Compound & Space group & Case & Functional & Remark & Result \\
\hline
wurtzite GaN & P63mc, #186 & Mn(Ga), charge +2, spin 1, about C3v symmetry, nucleus: Ga with 4 N at 1.94 to 1.97 Å, 6.08 Å from the atom with the most spin, mean of 6 alike & DD-PBE0 on HSE06 geometries & - & e²qQ/h for ⁶⁹Ga 6.74 MHz; spin density integrated over the atom's Voronoi cell 0.000 electrons \\
β-Ga2O3 & - & Ge(Ga)-Va(Ga) pair, charge 0, spin 1, on the Ga site with 4 O at a mean 1.84 Å and the Ga site with 4 O at a mean 1.84 Å, about C2h symmetry, nucleus: Ga with 4 O at 1.83 to 1.86 Å, 4.28 Å from the atom with the most spin, mean of 2 alike & hybrid DFT (HSE06) & - & e²qQ/h for ⁶⁹Ga 15.4 MHz; quadrupolar asymmetry parameter η_Q 0.75; spin density integrated over the atom's Voronoi cell 0.000 electrons \\
monoclinic GaInO4Zn & P2/m, #10 & P(O), Ga and Zn ordered in rows, charge +2, spin 1/2, on the O site with 2 Ga and 2 Zn at a mean 2.03 Å, about C1 symmetry, nucleus: Ga with 4 O at 1.85 to 2.18 Å and 1 P at 2.32 Å, 2.32 Å from the atom with the most spin & hybrid DFT (HSE06) & this charge is never the stable one & e²qQ/h for ⁶⁹Ga 24.4 MHz; quadrupolar asymmetry parameter η_Q 0.61; spin density integrated over the atom's Voronoi cell 0.025 electrons; l = 0 projected spin population in the atom's PAW sphere 0.001 electrons; local p-channel spin population (PAW-sphere projection) 0.007 electrons; d-orbital spin population in the atom's PAW sphere 0.006 electrons \\